First-principles data

When a surface Rh atom (bonded to 9 Rh, and to I and Ti of the adsorbate; 0.1 Å above the adsorbate-free surface's top heavy atom; one of 4 alike) beside intact adsorbed TiI4 on clean Rh(111) (adsorbate coverage of 1.01 per nm²) is calculated with r²SCAN on r²SCAN+rVV10 geometries (remark: partly dissociated, with a bond stretched by over 18%; at best metastable, as a reacted form is lower), the ground-state QTAIM charge of Rh is -0.15 e, the Rh Bader charge (core-hole state, incl. hole charge) is -0.23 e and the peak-to-peak variation of the initial-state rhodium 3d5/2 shift among like atoms is 0.20 eV.
We ran r²SCAN on Rh migration by the vacancy mechanism in TiN (Fm-3m) (on Ti's site, paired with a vacancy of Ti) and found that its q_Bader(Rh) at the transition state is 0.26 e, its Rh magnetic moment at the saddle point is 0 μ_B, its relaxation volume ΔV_rel at the transition state is 6.5 Å³, its d_min(Rh-N) at the TS is 1.98 Å and its d_min(Rh-Ti) at the TS is 2.56 Å.
When an extra Rh atom in amorphous SiO2 of ordinary density, built by bond switching (charge +1, mean over cells' lowest sites) is calculated with r²SCAN (remark: the glass is a bond-switching model), the Bader effective charge of Rh, positive for electron loss is 0.76 e and the total spin magnetic moment is 2 μ_B.